Q: What does DFT-LDA give for BaCaBiF (space group P4/nmm)?
A: The B<sub>0</sub> is 40 GPa.

Q: What does HSE06 hybrid DFT give for Nb<sub>3</sub>Ni<sub>2</sub> (space group I4/mmm)?
A: The B<sub>0</sub> is 196 GPa.

Task: estimate the DFT-LDA result for K<sub>4</sub>H<sub>3</sub>Br (space group Pmmm).
Answer: B<sub>0</sub> 18 GPa

Task: estimate the HSE06 hybrid DFT result for SnZrICl5 (space group P1).
Answer: B<sub>0</sub> 8 GPa